Simulation summary

Formula & Space group & Functional & Remark & Theoretical energy gap [eV] & experimental value \\
\hline
Ca$_3$HgO$_2$(O$_2$)$_2$ & #5 & HSEsol & - & 2.92 & - \\
LiZn2AlO4 & Pmn21 & HSE06 & - & 4.47 & - \\
InGa$_3$(BO$_3$)$_4$ & #15 & G0W0 with spin-orbit coupling & - & 5.86 & - \\
DyPdSb & #186 & r²SCAN & 4f levels left out & 0.00 & - \\
hexagonal TaCoSr₂O₆ & P-62c & HSE06 & - & 4.39 & - \\
AgC$_2$O$_2$ & #14 & G0W0 with spin-orbit coupling & - & 3.16 & - \\
AgRh$_3$V$_2$O$_{10}$ & #166 & HSE06 & - & 1.90 & - \\
KGa$_3$Cl$_8$ & #13 & HSE06 & - & 4.95 & - \\
Hf3SbN3 & C2/m & HSE06 & - & 0.00 & - \\
BaHf(BO$_3$)$_2$ & #148 & HSE06 & - & 6.61 & - \\
Ni$_3$CdInS$_2$ & #166 & r²SCANh & - & 0.00 & - \\
TmTiO$_3$Cl & #12 & HSE06 & 4f levels left out & 4.85 & - \\
CsLaZnTe$_3$ & #63 & HSE06 & - & 2.32 & band gap = 2.12 eV (orthorhombic, approximate) \\
YAG (yttrium aluminium garnet) & #230 & HSE06 & - & 6.25 & optical gap = 6.2 eV (garnet, approximate, ultraviolet absorption) \\
Ga$_2$GeSiSe$_2$ & #160 & HSE06 & - & 1.40 & - \\
spinel ZnGa2O4 & Fd-3m & DD-RSH-CAM with spin-orbit coupling & - & 5.84 & - \\
Sr$_5$Ga$_6$O$_{14}$ & #36 & HSE06 & - & 4.72 & - \\
KNaMgSnSe$_4$ & #15 & HSE06 & - & 1.88 & - \\
TaO(AsO$_4$) & #36 & HSE06 & - & 5.16 & - \\
Mn2SiO4 & Pnma & HSE06 & - & 3.78 & - \\
K2Sn2O3 & I213 & HSE06 with spin-orbit coupling & - & 1.74 & - \\
Ba$_{12}$Sr$_4$Ca$_7$Mo$_8$O$_{45}$(BO$_3$) & #1 & HSE06 & - & 1.38 & - \\
fresnoite-type barium titanium germanate & #100 & r²SCAN & - & 4.44 & - \\
Zr$_4$C$_3$Bi$_2$ & #164 & r²SCAN+rVV10 & - & 0.00 & - \\